Formula; Space group; System; Method; Result
PtTe; R3̄m; free-standing 2D crystal, 3 layers thick; DFT-LDA; density of states within about 0.2 eV of the Fermi energy 0.484 states/eV per atom
MoRu; P-6m2; (11-20) surface, 5.5 Å film; GGA-PBEsol; WF 4.42 eV